At the rev-vdW-DF2 level, the reaction CH3C(C)CHC(CH3)CH2O* + O* → CH3C(C)CHC(CH3)CHO* + OH* on Ru(10-11) (remark: this method missed its lab check) shows a barrier height from the separately adsorbed reactants of 1.49 eV. According to ωB97M-V//ωB97X-D3(BJ), Br atom elimination from B2Br4 upon gas-phase electron capture to leave the BBr2BBr⁻ anion (parent molecule: diboron tetrabromide) (remark: not checked against measurements; a ground state's spin is unsure) has a minimum energy thermochemically required for the reaction at 0 K of 2.07 eV. At the ωB97M-V//ωB97X-D3(BJ) level, the gas-phase dissociative ionization e⁻ + ZnCl(dmp) → Zn(dmp)⁺ + Cl + 2 e⁻ (dmp: 3-dimethylaminopropyl) (remark: not checked against measurements) shows a minimum energy thermochemically required for the reaction at 0 K of 10.58 eV. At the r2SCAN+rVV10 level, a single Cu adatom on a coherently strained Pd bilayer on a substrate of Mo(110) (remark: probably depends on the cell's size; the added element's arrangement is assumed) shows a nearest Pd neighbor distance in the transition-state geometry of the most favorable hop of 2.38 Å, a height above the topmost atom of the clean surface at the saddle point of the lowest-barrier hop of 1.78 Å, a net atomic charge from Bader analysis at the saddle of the easiest hop of 0.25 e and an abs(m_s) of the adatom from Hirshfeld partitioning, saddle point of the lowest-barrier hop of 0.00 μB. At the LAK on r2SCAN geometries level, an O atom (bonded to 3 Ga; 3.93 Å from the defect) at interstitial H (charge -1; as a hydroxyl; nearest metals Ga at 2.4 Å, Ga at 2.4 Å, Ga at 2.5 Å, Ga at 2.8 Å and Ga at 3.2 Å) in amorphous Ga2O3 (remark: such values missed their lab check; a learned potential made the glass; metals trap two of the electrons, and in HSE06 such forms are almost never as stable as charge +1; includes a lasting rearrangement of the glass) shows a ¹⁷O quadrupole coupling C_Q (eQV_zz/h) of 4.89 MHz. At the ωB97M-V//ωB97X-D3(BJ) level, gaseous Ge(NH2)2 (name: diamidogermanium) (remark: an electronic state is unsure) shows a proportion of N 2p character in the vertically ionised molecular orbital of 94 % and an RMS radius of the orbital vacated by vertical ionization of 1.7 Å. At the transition-state theory on HSE06-D3(BJ)//r2SCAN+rVV10 level, the reaction N-H* + Hf(MeCp)2Me2 → N-Hf(MeCp)2Me* + CH4 (Hf(MeCp)2Me2 = dimethylbis(methylcyclopentadienyl)hafnium) at a full inhibitor layer of acetic acid (bound by AcOH + NH2* → C2H3O2* + NH3; 4.3 per nm²) on a-Si3N4 surface bearing 4.3 NH2 groups and 4.3 NH groups per nm² (in-plane cell area 1.16 nm², pressure of the gas 10 Pa) (remark: not checked against measurements; a spectator ligand has slipped on or left its metal; its edge-sharing tetrahedra may be unusually reactive; one patch of a glass that a learned potential made; the slab has a lower form; with estimated vibrations) shows a lg(r_net / s⁻¹) per site, competing pathways excluded, T = 150 °C of -24.9, a lg(r_net / s⁻¹) per site, competing pathways excluded, T = 250 °C of -20.8 and a lg(r_net / s⁻¹) per site, competing pathways excluded, T = 350 °C of -17.9. At the r2SCAN+rVV10 level, a top Al atom (originally bonded to 5 F) carrying 3 H (the surface has 3 F fewer) on five-coordinate site of α-AlF3(01-12) (surface unit cell of 1.92 nm²) shows a QTAIM charge of the Al atom of 2.50 e, a Q_Bader(ligands, total) of -2.33 e, a displacement of the Al atom toward the vacuum of -0.13 Å, a length of the shortest bond between Al and a surface atom of 1.78 Å and a remaining surface coordination of the Al atom, ligands excluded of 2. At the ωB97M-V//ωB97X-D3(BJ) level, gaseous GeMeF (name: fluoro(methyl)germanium) shows a Ge 4p character of the excess-electron orbital in the relaxed anion of 91 %, a F 2p character of the excess-electron orbital in the relaxed anion of 4 % and an RMS radius of the excess-electron orbital in the relaxed anion of 2.1 Å. According to r2SCAN+rVV10, the band of the wag of CH2 bonded to C and N (mixed with the umbrella of CH3 bonded to C; 3 modes per cell) at the reacting site after the step O-H* + Hf(NEtMe)4 → O-Hf(NEtMe)3* + HNEtMe on Si(100)-(2×1):H,OH (one of each per dimer, OH at the same end of every dimer in a row) (1.2 nm² supercell) (remark: the product may have lower forms) has a position of the band's lowest-lying mode in the harmonic approximation of 1367 cm⁻¹ and a ν̃_harm of the band's highest-wavenumber component of 1374 cm⁻¹. At the rev-vdW-DF2 level, OH on Ir(111) with 13.6 preadsorbed F atoms per nm² (1.03 nm² surface supercell) shows a shortest adsorbate-to-substrate O–Ir bond distance of 2.09 Å and an adsorbate O–H bond length of 1.01 Å. According to DFT (r2SCAN), wurtzite-structure AlN with an overall cation-site Sc fraction of 25% and the dopants filling adjacent cation layers along c in turn (fully relaxed Al36Sc12N48 supercell) (remark: the same calculation in r2SCAN+rVV10 missed its lab check) has an ion-clamped dielectric constant perpendicular to c of 4.90 and an electronic contribution-only relative permittivity ε_∞,33, 3 ∥ c of 4.86.